DFT results

PET-OMat-S (machine-learned potential) run on WMoN2 (space group P63/mmc) finished: bulk modulus B_0 = 378 GPa
rigid-ion Morse (force field) run on Ba3Ti2SnO9 (space group P4/mmm) finished: bulk modulus B_0 = 159 GPa
PBE+D3(BJ) run on 1T-tantalum disulphide finished: bulk modulus B_0 = 51 GPa
MACE-MPA-0 (machine-learned potential) run on Au2PbSnO4 (space group P-3m1) finished: bulk modulus B_0 = 66 GPa
DFT (PBEsol) run on MnHg (space group P4/mmm), constrained to the PdHg lattice finished: bulk modulus B_0 = 90 GPa
PBE+D4 run on InGaAs2 (space group P3m1), constrained to the InGaSb2 lattice finished: bulk modulus B_0 = 17 GPa
PET-MAD-S 1.6 (machine-learned potential) run on WReO6 (space group P4/mmm) finished: bulk modulus B_0 = 240 GPa
Stillinger-Weber (force field) run on Hg4Se3Te (space group Cm) finished: bulk modulus B_0 = 49 GPa
SevenNet-0 (machine-learned potential) run on BaCaSn2O6 (space group P4/mmm) finished: bulk modulus B_0 = 138 GPa
SevenNet-l3i5 (machine-learned potential) run on Hf2GeSiO8 (space group Cmm2) finished: bulk modulus B_0 = 213 GPa
DFT (PBE) run on TiCo2Hg (space group Fm-3m), on the lattice of TiCo2Sn finished: bulk modulus B_0 = 159 GPa
SevenNet-0+D3(BJ) (machine-learned potential) run on RbTlBi2O4 (space group C2) finished: bulk modulus B_0 = 25 GPa